Computed values

When the surface reaction RhO(CH2CHCH2)_ads → RhO_ads + CH2CHCH2_ads over Rh(111) is calculated with RPBE//rev-vdW-DF2 (remark: this method puts whole depositions too far uphill), the reaction energy with each species adsorbed separately is 0.70 eV.
We ran rev-vdW-DF2 on the reaction W(OH)* → WO* + H* on Si-terminated tetragonal WSi2(112) (remark: this method puts whole depositions too far uphill) and found that its reaction energy with each species adsorbed separately is -0.45 eV.